At the PBEsol level, CsNa2BN2 (space group I4/mmm) shows an ε(0) of 10.6. According to r2SCAN, Pb2MgS3 (space group P-3m1) (cell parameters taken from Pb2CdS3) has a nearest-neighbor distance averaged over all atoms of 2.855 Å and an average nearest-neighbor distance at the 6-coordinate Mg site of 2.739 Å. According to SCAN+rVV10, La3Zn2Ga (space group P4/mmm) has an atomic volume of 26.0 Å3/atom. According to DSH, Ca4AsP11 (space group P1) (+2% (100) biaxial strain, out-of-plane dimension fixed) has a calculated band gap of 1.99 eV. According to HSE06, Y6Pb3O2 (space group I4/mmm) has a density of electronic states g(E) within roughly 0.4 eV on either side of the Fermi level of 0.430 states/eV per atom. According to PBEsol, Sc2Se3 (scandium(III) selenide) (space group Pnma) has a heat of formation of -1.64 eV atom⁻¹. According to SevenNet-l3i5 (machine-learned potential), In3Sc2Au2Zn (space group P-4m2) has a VRH shear modulus G of 8.92 GPa, a polycrystalline Young's modulus (Hill) of 25.77 GPa, an elastic stiffness constant C11 of 92.50 GPa, an elastic stiffness constant C12 of 66.54 GPa, an elastic stiffness constant C13 of 69.44 GPa and an elastic stiffness constant C33 of 97.00 GPa. According to PBEsol, K2LiIrCl6 (space group I4/m) (cell parameters taken from Rb2LiIrCl6) has a nearest-neighbor distance averaged over all atoms of 2.538 Å and an average nearest-neighbor distance at the 12-coordinate K site of 3.480 Å.